Computed values

| compound | symmetry | case | method | remark | result |
|---|---|---|---|---|---|
| YScO<sub>3</sub> | Pnma | uniaxially strained by -2% along [001] | r2SCAN | - | cell volume per atom 12 Å3/atom |
| NiAl2S4 | C2/m | - | HSE06 | - | theoretical E<sub>gap</sub> 2.5 eV |
| Y<sub>2</sub>FeAu | P4/mmm | (001)-plane biaxial strain: -1.5% | r2SCAN | doubtful | cell volume per atom 22 Å3/atom |
| Nb<sub>2</sub>Pd<sub>7</sub> | C2/m | - | r2SCAN | - | theoretical E<sub>gap</sub> 0.0 eV |
| TiRu<sub>2</sub>Ni<sub>3</sub>Al<sub>4</sub> | P4mm | - | AM05 | doubtful: it includes the strain energy of another functional's geometry | ΔH<sub>f</sub> -0.7 eV/atom |
| AlGaNAs | Pmm2 | - | vdW-DF-cx | doubtful: it includes the strain energy of another functional's geometry | ΔH<sub>f</sub> -0.5 eV/atom |
| Sc<sub>3</sub>RhCo<sub>2</sub> | I4/mmm | at 4.5 GPa | r2SCAN | - | electronic DOS in a window of about ±0.4 eV centered on the Fermi energy 0.408 states/eV per atom; near-E<sub>F</sub> spin polarization 10.61 %; maximum local spin moment 1.145 Bohr magnetons |
| Cd2SiO4 | I4/mmm | - | PBEsol | - | calculated density 7.163 g cm⁻³; ⟨d<sub>NN</sub>⟩ 1.930 Å; unit-cell parameter a 3.522 Å; unit-cell edge length c 11.85 Å; Cd-site bond length averaged over the 9 nearest neighbours 2.480 Å |
| Ta3CrAl2C2 | P3m1 | +3% biaxial strain in the (0001) plane | SevenNet-l3i5 (machine-learned potential) | - | strain energy 21.91 meV per atom; ⟨σ<sub>∥</sub>⟩ (tension positive) 8.092 GPa |
| GeClF<sub>3</sub> | Cmc2<sub>1</sub> | at 4 GPa | rVV10 | - | lowest zone-center optical phonon frequency (negative if imaginary) -45.22 cm^-1 |
| CaSnCl<sub>4</sub> | C2/m | (100)-plane biaxial strain: +1.2% | r²SCAN+rVV10 | - | maximum first-shell bond length around calcium 2.767 Å; lattice strain perpendicular to the (100) planes -1.488 % |
| CaBi<sub>2</sub>TiO<sub>6</sub> | R3 | at 8 GPa | HSE06 | - | average electron effective mass 0.92 mₑ |